Simulation summary

tetragonal Pb2ZnSSe2 (I-4m2) | DFT (r2SCAN) | hole mass (harmonic mean over directions): 0.577 m_e
zinc-blende Si0.5Ge0.5 (F-43m) | SCAN | hole mass (harmonic mean over directions): 0.160 m_e